Simulation summary

Q: What does r²SCAN+rVV10 give for tetragonal (P42/nmc) HfO2 with Si on 3.12% of the cation sites and uncompensated vacancies on 3.12% of the O sites (stress-free, one quasi-random Hf31SiO62 cell)?
A: The effective coordination number of Si is 4.0, the mean bond length of silicon atoms is 1.670 Å, the effective coordination number of Hf is 6.4, the mean bond length of hafnium atoms is 2.133 Å, the effective coordination number of O is 3.2 and the mean bond length of oxygen atoms is 2.101 Å.

Task: estimate the scalar-relativistic ωB97M-V result for a pair of neutral Sc and Ba atoms in vacuum (lowest state found, E(AB) − E(A) − E(B)) (remark: not checked against measurements).
Answer: interaction energy at a separation of 0.25 Å 11692.6 eV, interaction energy at a separation of 0.3 Å 7515.2 eV, interaction energy at a separation of 0.35 Å 5080.2 eV, interaction energy at a separation of 0.4 Å 3583.0 eV, interaction energy at a separation of 0.45 Å 2616.2 eV and interaction energy at a separation of 0.5 Å 1929.7 eV

Q: What does r2SCAN meta-GGA give for Mg-doped polar orthorhombic HfO₂ (Pca2₁) with Mg on 3.12% of cation sites and charge-compensating vacancies on 1.56% of O sites (in-plane lattice fixed to the polar phase's (001) plane at +1% biaxial strain, most stable orientation of this phase, one Hf₃₁MgO₆₃ special quasirandom structure) (remark: not checked against measurements)?
A: The energy relative to the polar o-phase (Pca2_1) film is -5.8 meV per formula unit.

Task: estimate the HSE06 on r²SCAN geometries result for aluminum oxide (Al₂O₃) (space group R-3c) (corundum structure, (0001)[-1100] shear, all other stress components relaxed) (remark: the same calculation in r2SCAN missed its lab check; in r2SCAN an instability sets in before the peak).
Answer: ideal shear strength (estimated at the r2SCAN peak strain) 22.6 GPa

Q: What does binary-encounter-Bethe (BEB) theory on Hartree-Fock orbitals with an ωB97M-V threshold give for gaseous TiF2(NMe2) (name: (dimethylamido)difluorotitanium) (remark: not checked against measurements; Hartree-Fock's electronic state may differ from DFT's)?
A: The total cross section for ionization by electron impact at 8 eV is 0.0175 Å², the total cross section for ionization by electron impact at 10 eV is 0.225 Å², the total cross section for ionization by electron impact at 12 eV is 0.538 Å², the total cross section for ionization by electron impact at 15 eV is 1.14 Å², the total cross section for ionization by electron impact at 20 eV is 3.19 Å² and the total cross section for ionization by electron impact at 30 eV is 7.01 Å².

Task: estimate the r²SCAN + a Boltzmann size-effect model result for LiPtGa₂ (space group Fm-3m) ((110) surface orientation, [1-10] transport direction, no grain boundaries, purely diffuse surface scattering) (remark: not checked against measurements; its bulk resistivity comes from a calculation that missed its lab check).
Answer: resistivity of a 5 nm wide square wire at 295 K 33.9 μΩ·cm, resistivity of a 10 nm wide square wire at 295 K 21.7 μΩ·cm and resistivity of a 20 nm wide square wire at 295 K 15.8 μΩ·cm

Q: What does RPBE//r²SCAN+rVV10 give for the reaction AsH3(g) → AsH2* + H* (dissociative adsorption) at the two atoms of one dimer (bare Si and bare Si) on clean Si(001)-(2×1) with one subsurface C atom just below the reaction site (2.36 nm² surface cell) (remark: r2SCAN+rVV10 missed its lab check on barriers)?
A: The barrier height referenced to the adsorbed state is 0.44 eV, the E_TS − E(separated reactants) is 0.19 eV and the backward reaction barrier is 2.19 eV.

Task: estimate the RPBE on rescaled rev-vdW-DF2 geometries result for one Mo atom in Ru(10-11) (substitutional site, top surface layer) (remark: the same calculation in rev-vdW-DF2 missed its lab check on pure metals).
Answer: energy to replace one ruthenium atom with molybdenum using the elemental solids as reservoirs -0.10 eV and E_seg (vs. equivalent site 4.4 Å deep, negative when this site is preferred) 0.16 eV

Q: What does r²SCAN+rVV10 give for the band of the Si-H stretch of SiH bonded to three Si (one mode per cell) at the reacting site after the step SiH2CH3* → SiH* + CH4(g) (at two bonded surface atoms (Si-SiH2CH3 and Si-H)) on otherwise H-terminated Si(110) (cell area 1.3 nm²) (remark: the product may have lower forms)?
A: The ⟨d⟩ of the stretching bonds is 1.492 Å and the axial component of the bond's Cartesian interatomic force constant is 16.0 eV/Å².

Q: What does r2SCAN meta-GGA give for F occupying the oxygen site in a-InGaZnO₄ (fourfold oxygen site, bonds of 1.86 and 1.90 Å to Ga, 2.06 Å to Zn and 2.29 Å to In before defect formation) (remark: a learned potential made the glass; not checked against measurements; one site in one model; the ion has left its site, so it's more like an interstitial near a neutral vacancy)?
A: The (+1/-1) CTL below the CBM is -0.83 eV.

Task: estimate the r²SCAN-D4//ωB97X-D3(BJ) result for an intermediate of the gas-phase ligand exchange TiF4 + Al(N(CH3)2)3 → Ti(N(CH3)2)F3 + Al(N(CH3)2)2F (spin multiplicity 1, containing both the breaking and the forming bonds) (remark: not checked against measurements).
Answer: relative enthalpy at 298 K (vs. separated reactants) -173.4 kJ/mol

Task: estimate the r²SCAN+rVV10 result for the reaction Si-O + NH3 → Si-NH2 + H-O of one molecule with one Si-O bond in amorphous SiO2 of ordinary density, built by bond switching (at one 1.63 Å bond picked for a low transition state, with the attacked Si bonded to 4 O, and the leaving O to 2 Si at an angle of 133° to the bond, at the transition state) (remark: the glass is a bond-switching model).
Answer: imaginary frequency ω_i of the unstable mode in an otherwise rigid glass 221 cm^-1, Si(attacked)–O(leaving) distance 2.38 Å, distance from the molecule-derived N to the attacked Si site 1.82 Å, separation of the migrating hydrogen from the molecule-derived nitrogen 1.12 Å and distance d(O–H) between the leaving and transferred atoms 1.42 Å

Q: What does optB88-vdW//rev-vdW-DF2 give for Al(CH₃)₂Cl/Mo(111) (remark: the same calculation in rev-vdW-DF2 missed its lab check)?
A: The adsorption energy (negative values indicate binding) is -3.14 eV and the energy of formation from Al(s), CH₄(g), HCl(g) and H₂(g) is -3.21 eV.

Q: What does scalar-relativistic LDA give for a pair of neutral O and Ta atoms in vacuum (lowest-energy electronic solution found, head-on encounter, energy as E_CM) (remark: not checked against measurements)?
A: The minimum approach distance at an energy of 300 eV is 0.672 Å, the minimum approach distance at an energy of 1000 eV is 0.4744 Å and the minimum approach distance at an energy of 3000 eV is 0.323 Å.

Task: estimate the r²SCAN on r²SCAN+rVV10 geometries result for B substituting for Al at the 180° domain wall on (10-10) in wurtzite AlN (zigzag polarity inversion boundary (IDB*), +4% biaxial strain normal to [0001], defect charge 0 e, one defect for every 94 Å² of boundary, boundary forced to advance as a plane) (remark: not checked against measurements).
Answer: pristine-wall migration barrier for the same area of wall 2.039 eV

Q: What does r²SCAN+rVV10 give for wurtzite AlN with Ge on 12.5% of the cation sites and compensating vacancies on 4.17% of the cation sites (stress-free, one quasi-random Al40Ge6N48 cell)?
A: The mean Al charge state from Bader partitioning, positive for electron loss is 2.50 e, the mean Ge charge state from Bader partitioning, positive for electron loss is 2.08 e and the mean N charge state from Bader partitioning, positive for electron loss is -2.34 e.

Q: What does DD-r²SCAN give for Al-site C in wurtzite aluminum nitride (most favourable atomic arrangement for each defect charge) (remark: not checked against measurements)?
A: The (0/-1) CTL above the VBM is 4.64 eV, the shift per unit pressure of the (0/-1) defect level measured from the valence band edge, E_T − E_V is 7 meV/GPa and the pressure coefficient of E_C − ε(0/-1) is 37 meV/GPa.

Q: What does r2SCAN meta-GGA give for interstitial N in the stack W(110)/amorphous SiO₂/W(110), with 1.8 additional O/nm² (distance to the outermost electrode plane 1.3 Å, interface 1, sheet density 8.8×10¹³ cm⁻²) (remark: one site in one model; not checked against measurements)?
A: The ΔE_f at the gate-electrode Fermi level, N₂ molecules as reference is -1.71 eV.

Task: estimate the LDA on rescaled PBEsol geometries result for the (6 5 -1) free surface of tungsten (W) (space group Im-3m) (unreconstructed (110) vicinal) (remark: not checked against measurements).
Answer: surface energy 3.82 J/m^2

Q: What does r2SCAN meta-GGA give for a F interstitial defect in wurtzite gallium(III) nitride (charge -1, C3v symmetry, local vibrational mode: the 4th highest of 4 found about its light atoms, in a phonon gap) (remark: further local modes may be missing)?
A: The fraction of the mode's kinetic energy localized on the defect's F atom is 0.50, the largest single-atom fractional contribution to the mode kinetic energy among the 3 Ga neighbors 1.98 Å away from the F of the defect is 0.09, the mode KE fraction on one Ga at 1.98 Å from defect F (2nd highest of 3 values) is 0.09, the mode KE fraction on one Ga at 1.98 Å from defect F (3rd highest of 3 values) is 0.09 and the angle of the mode eigenvector to the crystallographic c axis at the defect's fluorine atom is 0 degrees.

Task: estimate the HSE06 hybrid DFT result for a Pt interstitial defect in zinc-blende gallium(III) arsenide (space group F-43m) (remark: a lower state may be missing; spin-orbit coupling matters here, and is left out; a charge may not be stable; less sure for a partly filled d or f shell; this method missed its lab check).
Answer: (+2/+1) CTL above the VBM 0.01 eV, (+2/+1) CTL below the CBM 1.34 eV, (+1/0) CTL above the VBM 0.15 eV and (+1/0) CTL below the CBM 1.21 eV

Q: What does ωB97M-V/SMD//B3LYP-D4 give for the second transition state in the aqueous oxidation of the Si-Si bond of Si(OSiH3)3-SiH3 (a cluster model of silicon under its native oxide) by peracetic acid (3 further explicit waters, etchant at 1 mol/L, multistep oxidation; at this point: Si-O forms, Si-Si breaks, O-O breaks and 2 H transfers)?
A: The Si-Si Wiberg bond order (bond to the leaving group) is 0.71, the IAO atomic charge at the Si centre is 1.56 e and the IAO charge on the leaving Si is 0.32 e.

Task: estimate the r²SCAN+rVV10 result for an isolated slab with 6 metal-atom layers built from bulk P21/c ZrO₂ in the (001) orientation (surface oxygen replaced by fluorine (2 F per O), 2 O exchanged per side per 27 Å²) (remark: not checked against measurements).
Answer: interlayer relaxation between cation layers 1 and 2 relative to the bulk (numbered from the surface, averaged over both faces) 0.3 %, interlayer relaxation between cation layers 2 and 3 relative to the bulk (numbered from the surface, averaged over both faces) -0.8 % and interlayer relaxation between cation layers 3 and 4 relative to the bulk (numbered from the surface, averaged over both faces) -0.5 %

Q: What does r²SCAN+rVV10 give for initially clean diamond(100)-(2×1) with symmetric dimers after adsorption of 23.7 F atoms per nm² (1.01 nm² surface cell) (remark: a rebuilt layer, which a real surface needn't reach; r2SCAN+rVV10's magnetism here may be an artefact)?
A: The q_C from Bader analysis before modification, averaged over surface C that will bond to 1 added F is -0.01 e, the mean net atomic charge (Bader) after modification, surface C with 1 added F neighbors is 0.65 e, the d_bb(C–C), mean over intact back bonds, before modification, surface C bonded to 1 added F is 1.503 Å and the mean interatomic distance along intact C–C back bonds in the modified surface, for surface C binding 1 added F is 1.561 Å.

Task: estimate the HISS result for interstitial H in amorphous Ga2O3 (mean over samples, Fermi level at the conduction band minimum, against ½H2) (remark: a learned potential made the glass; the activation energy is too high, to judge by measurements).
Answer: ΔE_f(min) + ΔE_m(long-range) for charge state +1 1.63 eV

Q: What does r²SCAN+rVV10 give for the reaction NH2* + H* → NH3(g) (recombinative desorption) at two neighbouring top atoms (In-NH2 and Ga-H) on H/GaN(0001), with the reaction site excluded from the H coverage (θ_H = 0.75 ML, cell area 1.05 nm²) (remark: the surface rearranged as it relaxed)?
A: The d(N–H) at the TS (bond formed) is 1.50 Å, the d(Ga–H) at the TS (bond cleaved) is 1.84 Å, the d(In–N) at the TS (bond cleaved) is 3.48 Å and the lower bound on the TS imaginary frequency is 1358 cm^-1.

Task: estimate the RPBE//rev-vdW-DF2 result for AlHCl* → AlH* + Cl* on Al/Sc-terminated Al₃Sc(111).
Answer: activation energy from the adsorbed reactant 0.35 eV

Task: estimate the r²SCAN+rVV10 result for the reaction La* + 3 F* + Zn(C2H5)2(g) → La vacancy + LaF2(C2H5)(g) + ZnF(C2H5)(g) at a top La atom (originally bonded to 9 F) on (0001) surface of LaF₃ (1.33 nm² surface cell) (remark: this method missed its lab check on which materials etch).
Answer: energy of the overall reaction per atom removed 7.77 eV

Task: estimate the HSE06 on r²SCAN geometries result for a Zn atom (bonded to 4 O; 2.29 Å from the defect) at an O vacancy holding two H (charge 0; as two H on metals; the missing O was bonded to 4 In; nearest metals In at 2.3 Å, In at 2.6 Å, In at 2.6 Å, In at 2.8 Å and Zn at 3.0 Å) in non-crystalline In-Zn oxide of metal composition In:Zn = 1:2 (remark: such values missed their lab check; a learned potential made the glass; the sign means little, as η is near 1).
Answer: electric quadrupole interaction constant C_Q(⁶⁷Zn) -24.9 MHz

Task: estimate the r²SCAN on r²SCAN+rVV10 geometries result for a C atom (bonded to H and 2 C, and to Si and Co of the surface) of intact adsorbed MgCp2 on bare CoSi2(111), ending in a Si-Co-Si trilayer (coverage 0.91 per nm²) (remark: partly dissociated, with a bond stretched by over 18%).
Answer: ground-state partial charge on C from Bader analysis -0.59 e, QTAIM charge of C in the presence of the core hole, including the hole's charge -1.32 e and core-hole-induced increase in the adsorbate's Bader electron count (overestimates CT) 0.63

Task: estimate the transition-state theory on r²SCAN+rVV10 result for the reaction Ru(tmm)(CO)3 → Ru(tmm)(CO)2* + CO (Ru(tmm)(CO)3 = tricarbonyl(trimethylenemethane)ruthenium) on amorphous Si₃N₄ surface with 4.3 NH₂ nm⁻² and 4.3 NH nm⁻² (10 Pa gas pressure, 1.16 nm² cell) (remark: not checked against measurements; its edge-sharing tetrahedra may be unusually reactive; one patch of a glass that a learned potential made; the slab has a lower form).
Answer: k_B T² d ln k_des/dT for the gaseous product at 250 °C 0.13 eV, log10 of the product desorption prefactor in s⁻¹ (250 °C) 14.2 and log10 of the desorption rate constant of the gaseous product in s⁻¹ at 250 °C 12.9

Task: estimate the DFT-LDA result for GaN (wurtzite), Li content 12.5% and Si content 25% of cation sites (stress-free, Ga₃₀Si₁₂Li₆N₄₈ SQS supercell, one configuration, monodomain) (remark: not checked against measurements).
Answer: elastic modulus C11 338 GPa, elastic modulus C12 122 GPa, elastic modulus C13 93 GPa, elastic modulus C33 375 GPa and elastic modulus C44 94 GPa